Computed values

[DFT-PBEsol] hexagonal CrSc6Te2 [P-62m], iodine replacing tellurium (I_Te), 1 in 6: density of states within about 0.4 eV of the Fermi level = 0.817 states/eV per atom
[PET-OMAD-S (machine-learned potential)] cubic VNbRbCsN4 [F-43m]: shear modulus (Hill average) = 30.24 GPa, Young's modulus (Hill average) = 82.71 GPa, elastic constant C11 = 128.0 GPa, elastic constant C12 = 92.25 GPa, elastic constant C44 = 43.00 GPa, highest zone-centre vibration of the computed cell = 1065 cm⁻¹
[MS0] InGa4Al3P8 [Pm], Sn substituting for Ga (site 3 of 3), 1 in 8: theoretical widest gap near the Fermi level = 1.728 eV, theoretical gap between filled and empty levels = 0.000 eV
[DFT-r2SCAN] monoclinic Pb4S2SeTe(100) slab [C2/m], 21.1 Å film: ionization potential = 5.2 eV
[DFT-HSE06] Mg2Y2Rh4Sn3Si [Cm] (remark: doubtful: it includes the strain energy of another functional's geometry): energy of mixing from MgYRh2Sn2 and MgYRh2Si2 in the P-3m1 structure = 0.980 meV/atom
[r²SCAN+rVV10] trigonal NiPt3Co2(0001) slab [P-3m1], 6.4 Å film: net moment = 1.0 μB per atom
[DFT-r2SCAN] monoclinic InPt2Sr2(100) slab [C2/c], 14.9 Å film: theoretical band gap = 0.0 eV
[PET-MAD-S 1.6 (machine-learned potential)] YRhZn [P31m], neutral Zn-on-Y antisite, 27-atom cell, from the pure elements: defect formation energy = 1.7 eV
[HSE06+D3(BJ)] orthorhombic MoW2NbS8 [Imm2], neutral molybdenum antisite on the tungsten site (Mo_W), 24-atom cell: density of states within about 0.4 eV of the Fermi level = 0.206 states/eV per atom
[r²SCAN+SOC] omega-WB2, silver replacing tungsten (Ag_W), 1 in 16: density of states within about 0.4 eV of the Fermi level = 0.247 states/eV per atom
[DFT-r2SCAN] orthorhombic AuCsTe(001) slab [Pmma], 21.8 Å film: electron affinity = 2.1 eV
[HISS+SOC] tetragonal PtSnO4(110) slab [I41md], 6.9 Å film: theoretical smallest direct gap = 2.595 eV
[SCAN+rVV10] triclinic K2GeSe3 [P-1]: theoretical widest gap near the Fermi level = 1.989 eV, theoretical gap between filled and empty levels = 1.989 eV
[DFT-PBEsol] trigonal Fe2ScSr3O9 [P-3m1]: density of states within about 0.4 eV of the Fermi level = 0.248 states/eV per atom, spin polarisation near the Fermi level = -66.70 %, largest spin moment on one atom = 1.901 μB
[r²SCAN+rVV10] rhombohedral Al10NiMo [R-3], rhodium replacing nickel (Rh_Ni), 1 in 4: substitution energy = -1.6 eV
[PET-MAD-S 1.6 (machine-learned potential)] orthorhombic RuMo2V3(010) slab [Cmmm], 19.2 Å film: surface energy = 2.9 J/m²